First-principles data

tetragonal (P42/nmc) Hf0.25Zr0.75O2 doped with 6.25 at.% Ge (cation basis), zero stress, one Zr23Hf7Ge2O64 special quasirandom structure (SQS) by hybrid DFT (HSE06) (remark: not checked against measurements) → computed band gap (counting any defect levels) 5.90 eV
dissociation of Al(N(CH3)2)2(Me-amd)* into Al(N(CH3)2)2* and Me-amd* on Al/Rh-terminated RhAl(110), Me-amd: N,N'-dimethylacetamidinate by harmonic transition-state theory on r2SCAN+rVV10//rev-vdW-DF2 (remark: the same calculation in rev-vdW-DF2 missed its lab check on barriers; the barrier may be far too high, as the path may not begin at the reactant's lowest pose) → 200 °C forward rate constant, log10(k/s⁻¹) 9.3, 300 °C forward rate constant, log10(k/s⁻¹) 10.1, 400 °C forward rate constant, log10(k/s⁻¹) 10.7, log10 of the reverse rate constant in s⁻¹ at 300 °C, per site at unit coverages 8.2, base-10 logarithm of the reactive sticking coefficient at 300 °C 0.0